| compound | symmetry | case | functional | remark | result |
|---|---|---|---|---|---|
| sillenite Bi12SiO20 | - | tin at the bismuth position, in the growth regime where the defect forms most readily | r2SCAN with HSE06 band edges | - | formation energy at the VBM for charge state +1 -0.41 eV |
| InYO3 | No. 185 | manganese at the indium position, in the growth regime where the defect forms most readily | r2SCAN with HSE06 band edges | further charges may be stable | formation energy at the VBM for charge state +1 -1.27 eV; formation energy at the VBM for charge state 0 0.16 eV |
| CaSnO3 | Pnma | interstitial O, in the growth that favours it most | r2SCAN with HSE06 band edges | - | formation energy at the VBM for charge state +2 1.08 eV |
| MoLa2O6 | No. 142 | interstitial oxygen, in the growth regime where the defect forms most readily | r2SCAN with HSE06 band edges | - | formation energy at the VBM for charge state +2 0.20 eV |
| VAlO4 | No. 12 | molybdenum at the vanadium position, in the growth regime where the defect forms most readily | r2SCAN with HSE06 band edges | further charges may be stable | formation energy at the VBM for charge state +1 -2.73 eV; formation energy at the VBM for charge state 0 0.41 eV; formation energy at the VBM for charge state -1 4.97 eV |
| Sn3Ba4O10 | No. 139 | promethium at the barium position, Wyckoff position 4e (0, 0, 0.3), at the chemical potential limit most favorable to the defect | r2SCAN with HSE06 band edges | further charges may be stable | formation energy at the VBM for charge state +1 -2.18 eV; formation energy at the VBM for charge state 0 0.93 eV |
| cuspidine-type Ga2Pr4O9 | - | interstitial oxygen, in the growth regime where the defect forms most readily | r2SCAN with HSE06 band edges | - | formation energy at the VBM for charge state +2 -0.20 eV; formation energy at the VBM for charge state +1 0.54 eV |
| α-Al2O3 | No. 167 | phosphorus at the aluminum position, in the growth regime where the defect forms most readily | r2SCAN with HSE06 band edges | further charges may be stable | formation energy at the VBM for charge state +1 0.48 eV |
| cubic Sc2O3 | Ia-3 | As on O's site, in the growth that favours it most | r2SCAN with HSE06 band edges | further charges may be stable | formation energy at the VBM for charge state +2 -0.76 eV; formation energy at the VBM for charge state +1 1.10 eV |
| spurrite (Ca5Si2O11C) | - | oxygen vacancy, Wyckoff position 4e (0.03, 0.15, 0.62), at the chemical potential limit most favorable to the defect | r2SCAN with HSE06 band edges | further charges may be stable | formation energy at the VBM for charge state +2 -3.22 eV |
| Hf2Ba3O7 | No. 139 | hafnium vacancy, in the growth regime where the defect forms most readily | r2SCAN with HSE06 band edges | - | formation energy at the VBM for charge state +2 3.44 eV |
| C9H5N3 | No. 14 | sulfur at the nitrogen position, 4e site (0.38, 0.67, 0.72), in equilibrium with the decomposition products of the host | r2SCAN+rVV10 with HSE06 band edges | - | formation energy at the VBM for charge state +1 0.04 eV |